[HSE06+D3(BJ)] NbTe2 in P-6m2, sheet, 3 layers: calculated band gap E_g = 0.0 eV [experimental value: bulk NbTe2 (phase not stated): band gap = 0 eV (metallic, no gap)]